crystal  symmetry  case  theory  remark  result
otherwise unpassivated InN(101̄0) surface  -  reaction In(CH3)2* + H* → InCH3* + CH4(g) (elimination from an adsorbed fragment; the group's CH3 leaves with the other site's H) at two bonded surface atoms (In-H and N-In(CH3)2), surface supercell of 1.61 nm²  RPBE//r2SCAN+rVV10  not checked against measurements; the initial surface has a lower form; the surface rearranged as it relaxed  energy of reaction to the separated products -0.61 eV; energy of reaction to the adsorbed products (desorption not included) -0.49 eV
zinc-blende SiGe  F-43m  Se on Si's site, an ordered alloy, charge +1, spin 1/2, about Td symmetry, nucleus: Si with 4 Ge at 2.40 Å, 5.92 Å from the atom with the most spin, mean of 12 alike  DD-PBE0 on HSE06 geometries  the isotropic part lacks core polarization  ²⁹Si isotropic hyperfine coupling constant -13.3 MHz; anisotropic HF interaction constant b for ²⁹Si (defined by A∥ = a + 2b) -0.64 MHz
single-atom Ni on H-saturated diamond(111) (one H per top-layer C)  -  -  r2SCAN+rVV10  it has partly or wholly broken a bond of the surface  closest H separation at the energetically most favourable adsorption site 1.44 angstrom; had at the global-minimum site (zero at the clean surface's outermost atom) 0.65 angstrom; Bader charge at the most stable site 0.33 e; absolute Hirshfeld spin moment of the adatom at its most stable site 0.00 μB
the gas-phase ligand exchange Ti(CH3)Cl3 + SiH2I2 → TiCl3I + SiH2ICH3  -  -  r2SCAN-D4//ωB97X-D3(BJ)  not checked against measurements  H(TS) − H(separated reactants) at 298 K on the singlet (S = 0) surface 97.6 kJ mol⁻¹
hydroxylated monoclinic ZrO2(-111), with 4.5 bridging OH per nm²  -  C atom (in C4H13N2Si; bonded to 3 H and N; one of 4 alike) of the adsorbed product of the step O-H* + SiH(NMe2)3 → O-SiH(NMe2)2* + HNMe2, coverage 0.75 per nm²  r2SCAN ΔSCF on r2SCAN+rVV10 geometries  not checked against measurements; the product may have lower forms  EB(C 1s) − EB(C 1s, C bonded to 3 H and N in gas-phase SiH(NMe2)3) -0.30 eV; C 1s core-level shift in the initial-state approximation, referenced to C bonded to 3 H and N in gaseous HSi(NMe2)3 0.67 eV; ΔEFS(C 1s) relative to C bonded to 3 H and N in gaseous SiH(NMe2)3 -0.97 eV
amorphous Al₂O₃ on an amorphous In₃GaZn₂O₈ substrate  -  O atom (bonded to 1 H at 1.00 Å, 2 In at 2.18 to 2.30 Å and 1 Al at 2.23 Å; bonded to the added H and Al; 6.7 Å into the amorphous In3GaZn2O8 from the interface) at Al on In's site with added H (charge +1; 6.9 Å into the amorphous In3GaZn2O8 from the interface) in a stack  r2SCAN ΔSCF on HSE06 geometries  atoms' shifts narrowly missed their lab check; one small model of the interface  core-level shift (CLS) of O 1s from its mean binding energy inside the pristine (defect-free) amorphous In₃GaZn₂O₈ 1.56 eV
fourth transition state in the aqueous cleavage of the Si-Si bond of Si(SiH3)F2-SiH3 (a cluster model of silicon) by HF2⁻  -  6 further explicit waters, etchant at 1 mol/L, associative path; at this point: 2 H transfers  B3LYP-D4/C-PCM  -  Si–Si_LG distance (LG: leaving group) 4.371 angstrom; imaginary frequency (absolute value) 670 1/cm
initially bare Ta(110), after adsorbing 13.0 Cl per nm²  -  removal of one surface atom as Ta(g), 0.92 nm² cell  rev-vdW-DF2//r2SCAN+rVV10  not checked against measurements; an upper bound  E_removal (easiest site found, any ligands from the surface) 10.11 eV
non-crystalline In-Zn oxide of metal composition In:Zn = 1:2  -  Zn atom (bonded to 4 O; 2.69 Å from the defect) at an O vacancy with two H 4.3 Å away (charge 0; as two H on metals; the missing O was bonded to 4 In; the metals nearest to the vacant site are In at 2.2 Å, In at 2.7 Å, In at 2.7 Å, In at 2.9 Å and Zn at 3.0 Å)  HSE06 on r2SCAN geometries  such values missed their lab check; a learned potential made the glass; includes a lasting rearrangement of the glass  ⁶⁷Zn NQCC (C_Q) -29.7 MHz
alpha-tellurium dioxide  P4₁2₁2  Te-site Pt (Pt(Te))  r2SCAN with HSE06 band edges  such peaks were too low in GaN  luminescence peak if a centre of charge -1 captures an electron radiatively 1.19 eV
hydroxyl-terminated monoclinic HfO₂(1̄11) with 2.3 terminal and 2.3 bridged OH per nm²  -  band of the Mo-O stretch of O bonded to three Hf and Mo (mixed with the Mo-O stretch of OH bonded to Hf and Mo; Hf-O stretch of O bonded to three Hf and Mo; one mode per cell) at the reacting site after the step O-MoF5* + H2O → O-MoF4(OH)* + HF (earlier: MoF6 binds at O-H and loses F as HF), simulation cell of 1.3 nm²  rev-vdW-DF2  other bonds also changed, which the equation doesn't show; the product may have lower forms  mean length of the bonds involved in the stretch 2.056 angstrom
aluminum-doped Hf₀.₂₅Zr₀.₇₅O₂, monoclinic P21/c polymorph, 12.5% cation-site substitution, 3.12% of O sites vacant as compensation  -  fully relaxed, single Zr₂₁Hf₇Al₄O₆₂ SQS  LDA  not checked against measurements  minimum pseudocubic lattice parameter 5.001 angstrom; intermediate edge length of the pseudocubic cell 5.132 angstrom; largest pseudocubic lattice parameter 5.168 angstrom